DFT results

adsorbate-free Cu (111) facet, surface Cu atom (bonded to 9 Cu, and to Br of the adsorbate; level with the adsorbate-free surface's top heavy atom; one of 3 alike) beside reacted SiH2Br2 (split into BrH2Si (on Cu) and Br (on Cu)), coverage 1.14 per nm²; RPBE ΔSCF on r2SCAN+rVV10 geometries (remark: its lab check passed, but had no case like this; other products may be lower); Cu 2p3/2 BE (vs. E_F, one-point calibration to experiment): 932.60 eV; XPS chemical shift of Cu 2p3/2 from the substrate component: -0.21 eV